DFT results

S (space group P3221), at 1.5 GPa / PBEsol+D3(BJ) / hole conductivity effective mass (directional harmonic mean) 1.435 m_e
TlGaSSe (space group P3m1), +1.5% uniaxial strain along [1-100] / HSE06+D3 / cell length a 3.871 Å / c-axis length 8.203 Å / mass per unit volume 6.066 g/cm^3 / average nearest-neighbour interatomic distance 2.518 Å / shortest bond length from Se to its first coordination sphere 2.653 Å / maximum distance from Se to its first-shell neighbors 2.657 Å
CIF3 (iodotrifluoromethane) (space group Cmc2_1), ε_biax = -1.5% in the (010) plane / rev-vdW-DF2 / mean atomic volume 19.9 Å^3/atom
TiNb6C2N5 (space group Imm2) / r2SCAN / mean atomic volume 10.7 Å^3/atom